{"formula": "SrPt2SnSi", "sg": "P4/nmm", "xc": "r²SCAN", "minimum Pt–Si interatomic distance [Å]": 2.37, "minimum Pt–Sn interatomic distance [Å]": 2.77, "minimum Sr–Pt interatomic distance [Å]": 3.31}
{"formula": "tau-Ni20Al3B6", "xc": "r²SCAN", "minimum Ni–B interatomic distance [Å]": 2.06, "minimum Ni–Al interatomic distance [Å]": 2.38}
{"formula": "Sr2ScO3F", "sg": "P4/nmm", "xc": "r²SCAN", "minimum Sc–O interatomic distance [Å]": 1.99, "minimum Sr–O interatomic distance [Å]": 2.40, "minimum Sr–F interatomic distance [Å]": 2.46}
{"formula": "LiCrSi2O6", "sg": "P21/c", "xc": "r2SCAN+U", "minimum Si–O interatomic distance [Å]": 1.59, "minimum Cr–O interatomic distance [Å]": 1.92, "minimum Li–O interatomic distance [Å]": 2.04}
{"formula": "SrZn2F6", "sg": "C2/m", "xc": "r²SCAN", "minimum Zn–F interatomic distance [Å]": 1.96, "minimum Sr–F interatomic distance [Å]": 2.42}
{"formula": "TiTa2B4", "sg": "Immm", "xc": "r²SCAN", "B–B nearest-neighbor distance [Å]": 1.74, "minimum Ta–B interatomic distance [Å]": 2.36, "minimum Ti–B interatomic distance [Å]": 2.41}
{"formula": "BaYCuTe3", "sg": "P21/m", "xc": "r2SCAN+rVV10", "minimum Cu–Te interatomic distance [Å]": 2.64, "minimum Y–Te interatomic distance [Å]": 3.01, "minimum Ba–Te interatomic distance [Å]": 3.45}
{"formula": "Ti5TaNb6", "sg": "Cmmm", "xc": "r²SCAN", "minimum Ta–Nb interatomic distance [Å]": 2.83, "minimum Ti–Nb interatomic distance [Å]": 2.83}
{"formula": "Sr2SnSi", "sg": "Amm2", "xc": "r²SCAN", "minimum Sn–Si interatomic distance [Å]": 2.74, "minimum Sr–Si interatomic distance [Å]": 3.34}
{"formula": "MgPdBi", "sg": "F-43m", "xc": "r²SCAN", "minimum Mg–Pd interatomic distance [Å]": 2.80, "minimum Pd–Bi interatomic distance [Å]": 2.80}
{"formula": "beta-tantalum", "sg": "P-421m", "xc": "r²SCAN", "Ta–Ta nearest-neighbor distance [Å]": 2.64}
{"formula": "In2AlCrTe6", "sg": "C2/c", "xc": "r2SCAN+rVV10", "minimum Al–Te interatomic distance [Å]": 2.75, "minimum In–Te interatomic distance [Å]": 2.76, "minimum Cr–Te interatomic distance [Å]": 2.77}